DFT results

Crystal & Space group & System & Theory & Remark & Result \\
\hline
Cu4AgTi & F-43m, no. 216 & neutral Ag_Cu, simulation box of 24 atoms & optB86b-vdW & - & mean density of states in a window of roughly ±0.4 eV centred on EF 0.621 states/eV per atom \\
Mo3TiN4 & P3m1, no. 156 & C_N (site 1 of 8), dopant: C, 12.5% & r2SCAN+D3(BJ) & - & mean density of states in a window of roughly ±0.4 eV centred on EF 0.383 states/eV per atom \\
tantalum digermanide & P3_112, no. 151 & neutral V_Ge, simulation box of 27 atoms & r2SCAN meta-GGA & - & mean density of states in a window of roughly ±0.4 eV centred on EF 0.313 states/eV per atom \\
GaIn6Sb7 & C2/m, no. 12 & Sn_In (site 1 of 3), 1 out of 18 & HISS & - & mean density of states in a window of roughly ±0.4 eV centred on EF 0.505 states/eV per atom \\
Sn4Ni2Co & R-3m, no. 166 & Fe_Ni, 1 out of 8 & r2SCAN meta-GGA & - & mean density of states in a window of roughly ±0.4 eV centred on EF 0.477 states/eV per atom; DOS spin polarization near EF -29.59 %; highest spin magnetic moment among all atomic sites 2.388 μB \\
Sn2CuCo & P-6m2, no. 187 & neutral V_Sn (next to 6 Co), simulation box of 32 atoms & HSE06 hybrid DFT & - & mean density of states in a window of roughly ±0.4 eV centred on EF 0.463 states/eV per atom \\
NbV4In & F-43m & neutral V-on-Nb antisite, 24-atom cell & HSE06 hybrid DFT & - & mean density of states in a window of roughly ±0.4 eV centred on EF 0.898 states/eV per atom \\
ScAg3Al2 & P63/mmc & - & DFT-LDA & - & mean density of states in a window of roughly ±0.4 eV centred on EF 0.455 states/eV per atom \\
Cu4Ti3Ge2 & P31m, no. 157 & neutral Ge_Cu (12-fold site), simulation box of 27 atoms & r2SCAN+rVV10 & - & mean density of states in a window of roughly ±0.4 eV centred on EF 0.544 states/eV per atom \\
BiAg14Au & Amm2, no. 38 & neutral O_i, simulation box of 32 atoms & DFT-LDA & - & mean density of states in a window of roughly ±0.4 eV centred on EF 0.290 states/eV per atom \\
In3VMg2S8 & R-3m, no. 166 & - & DFT (PBEsol) & - & mean density of states in a window of roughly ±0.4 eV centred on EF 0.267 states/eV per atom; DOS spin polarization near EF 99.56 %; highest spin magnetic moment among all atomic sites 1.720 μB \\
NbMo3 & Fm-3m & Mn substituting for Mo (next to 8 Mo), 8.33% Mn & HSE06 hybrid DFT & doubtful & mean density of states in a window of roughly ±0.4 eV centred on EF 0.374 states/eV per atom \\